SCAN+rVV10 gives a free-standing 2D crystal of MnSeTe in P3m1, trigonal (1L) a DOS within ~0.2 eV of E_F of 0.361 states/eV per atom, a spin polarisation in the vicinity of the Fermi level of 76.17 % and a largest atomic spin magnetic moment of 3.542 Bohr magnetons.

r²SCAN gives the (111) surface of NbRh3 in Pm-3m (8.9 Å film) a DOS within ~0.2 eV of E_F of 1.006 states/eV per atom.

r²SCAN predicts that a (001) slab of Sn3InAg in C2/m, monoclinic (11.6 Å thick film) has a DOS within ~0.2 eV of E_F of 0.376 states/eV per atom.

r²SCAN gives a (11-20) slab of Cu2Hf in P6/mmm, hexagonal (10.6 Å thick film) a DOS within ~0.2 eV of E_F of 0.715 states/eV per atom.

DFT-LDA gives a (001) slab of Rh4Ir5 in Immm, orthorhombic (11.4 Å thick film) a DOS within ~0.2 eV of E_F of 1.203 states/eV per atom.

DFT-LDA predicts that a (110) slab of Al2PdMn in P4/mmm, tetragonal (8.0 Å thick film) has a DOS within ~0.2 eV of E_F of 0.604 states/eV per atom, a spin polarisation in the vicinity of the Fermi level of -17.84 % and a largest atomic spin magnetic moment of 2.631 Bohr magnetons.

GGA-PBEsol gives a (10-10) slab of FeSc6Se2 in P-62m, hexagonal (12.7 Å thick film) a DOS within ~0.2 eV of E_F of 1.007 states/eV per atom.

r2SCAN+SOC gives the (10-10) surface of Y3RuAl3Sn2 in P-62m (12.4 Å film) a DOS within ~0.2 eV of E_F of 0.424 states/eV per atom.